Formula  System  Theory  Remark  Result
hydrogen–hafnium neutral-atom pair in isolation  lowest state found, impact parameter b = 0, vs. Ecm  scalar-relativistic r2SCAN  not checked against measurements; lacks spin-orbit coupling, which matters here  apsis of the collision at 1 eV 1.242 Å; apsis of the collision at 3 eV 1.154 Å; apsis of the collision at 10 eV 0.976 Å; apsis of the collision at 30 eV 0.764 Å; apsis of the collision at 100 eV 0.540 Å
an isolated pair of neutral Be and Mg atoms  lowest electronic state found, head-on collision, by centre-of-mass energy  scalar-relativistic CCSD(T)  not checked against measurements  apsis of the collision at 1 eV 2.143 Å; apsis of the collision at 3 eV 1.799 Å; apsis of the collision at 100 eV 0.604 Å; apsis of the collision at 300 eV 0.4054 Å; apsis of the collision at 1000 eV 0.2193 Å; apsis of the collision at 3000 eV 0.117 Å
rhodium–mercury neutral-atom pair in isolation  lowest state found, impact parameter b = 0, vs. Ecm  scalar-relativistic r2SCAN  not checked against measurements  apsis of the collision at 1 eV 2.136 Å; apsis of the collision at 3 eV 1.994 Å; apsis of the collision at 10 eV 1.766 Å; apsis of the collision at 30 eV 1.524 Å; apsis of the collision at 100 eV 1.242 Å; apsis of the collision at 300 eV 0.989 Å
bromine–palladium neutral-atom pair in isolation  lowest state found, impact parameter b = 0, vs. Ecm  scalar-relativistic ωB97M-V  not checked against measurements  apsis of the collision at 1000 eV 0.649 Å; apsis of the collision at 3000 eV 0.4646 Å
argon–vanadium neutral-atom pair in isolation  lowest state found, impact parameter b = 0, vs. Ecm  scalar-relativistic PBE0  not checked against measurements  apsis of the collision at 1000 eV 0.4758 Å; apsis of the collision at 3000 eV 0.314 Å
sodium–rhenium neutral-atom pair in isolation  lowest state found, impact parameter b = 0, vs. Ecm  scalar-relativistic MP2  not checked against measurements; lacks spin-orbit coupling, which matters here  apsis of the collision at 3 eV 1.987 Å; apsis of the collision at 10 eV 1.582 Å; apsis of the collision at 30 eV 1.285 Å; apsis of the collision at 100 eV 0.991 Å
an isolated pair of neutral F and Cr atoms  lowest electronic state found, head-on collision, by centre-of-mass energy  scalar-relativistic r2SCAN  not checked against measurements  apsis of the collision at 1 eV 1.318 Å; apsis of the collision at 3 eV 1.273 Å; apsis of the collision at 10 eV 1.165 Å; apsis of the collision at 30 eV 0.993 Å; apsis of the collision at 100 eV 0.754 Å; apsis of the collision at 300 eV 0.566 Å
molybdenum–thallium neutral-atom pair in isolation  lowest state found, impact parameter b = 0, vs. Ecm  scalar-relativistic CCSD(T)  not checked against measurements; lacks spin-orbit coupling, which matters here  apsis of the collision at 1 eV 2.251 Å; apsis of the collision at 3 eV 2.086 Å; apsis of the collision at 10 eV 1.829 Å; apsis of the collision at 30 eV 1.561 Å; apsis of the collision at 100 eV 1.250 Å
magnesium–barium neutral-atom pair in isolation  lowest state found, impact parameter b = 0, vs. Ecm  scalar-relativistic ωB97M-V  not checked against measurements  apsis of the collision at 1 eV 2.973 Å; apsis of the collision at 3 eV 2.355 Å; apsis of the collision at 10 eV 1.824 Å; apsis of the collision at 30 eV 1.455 Å; apsis of the collision at 100 eV 1.069 Å; apsis of the collision at 300 eV 0.787 Å
magnesium–hafnium neutral-atom pair in isolation  lowest state found, impact parameter b = 0, vs. Ecm  scalar-relativistic r2SCAN  not checked against measurements  apsis of the collision at 300 eV 0.755 Å; apsis of the collision at 1000 eV 0.536 Å; apsis of the collision at 3000 eV 0.3693 Å
ruthenium–xenon neutral-atom pair in isolation  lowest state found, impact parameter b = 0, vs. Ecm  scalar-relativistic PBE0  not checked against measurements  apsis of the collision at 1000 eV 0.717 Å; apsis of the collision at 3000 eV 0.517 Å
an isolated pair of neutral Cu and Mo atoms  lowest electronic state found, head-on collision, by centre-of-mass energy  scalar-relativistic r2SCAN  not checked against measurements  apsis of the collision at 1000 eV 0.605 Å; apsis of the collision at 3000 eV 0.4283 Å
chromium–antimony neutral-atom pair in isolation  lowest state found, impact parameter b = 0, vs. Ecm  scalar-relativistic PBE0  not checked against measurements  apsis of the collision at 1 eV 1.991 Å; apsis of the collision at 3 eV 1.873 Å; apsis of the collision at 10 eV 1.662 Å; apsis of the collision at 30 eV 1.412 Å; apsis of the collision at 100 eV 1.124 Å; apsis of the collision at 300 eV 0.857 Å
aluminum–molybdenum neutral-atom pair in isolation  lowest state found, impact parameter b = 0, vs. Ecm  scalar-relativistic PBE0  not checked against measurements  apsis of the collision at 1000 eV 0.511 Å; apsis of the collision at 3000 eV 0.3392 Å
nitrogen–tungsten neutral-atom pair in isolation  lowest state found, impact parameter b = 0, vs. Ecm  scalar-relativistic LDA  not checked against measurements  apsis of the collision at 300 eV 0.658 Å; apsis of the collision at 1000 eV 0.4584 Å; apsis of the collision at 3000 eV 0.3093 Å
oxygen–magnesium neutral-atom pair in isolation  lowest state found, impact parameter b = 0, vs. Ecm  scalar-relativistic LDA  not checked against measurements  apsis of the collision at 1 eV 1.307 Å; apsis of the collision at 3 eV 1.254 Å; apsis of the collision at 10 eV 1.132 Å; apsis of the collision at 30 eV 0.943 Å; apsis of the collision at 100 eV 0.668 Å; apsis of the collision at 300 eV 0.4742 Å